amorphous SiO₂ with 4.1 OH per 100 Å² of surface, RuO4 adsorbed on a full inhibitor layer of 1,3-dimethylimidazol-2-ylidene (bound by IMe + H* → C5H9N2*; 0.7 per nm²), 1.45 nm² surface unit cell, gas-phase pressure of 10 Pa / transition-state theory on r2SCAN+rVV10 (remark: not checked against measurements; one patch of a glass that a learned potential made; the slab has a lower form; with estimated vibrations) / log10 of the equilibrium fractional coverage by the intact molecule, ignoring reactions (250 °C) -5.6